Within CCSD(T)//PBE0-D3(BJ), the gas-phase reaction NiCl2(PH3) → NiCl2 + PH3 (remark: a ground state's spin is unsure; the program warned about an electronic state) is found to have a BDE at 298 K of 74.6 kJ mol⁻¹.

Within CCSD(T)//PBE0-D3(BJ), the gas-phase reaction Si(NMe2)3(O2CH) → Si(NMe2)3 + O2CH (remark: not checked against measurements; a large T1 diagnostic; the program warned about an electronic state) is found to have a BDE at 298 K of 536.6 kJ mol⁻¹.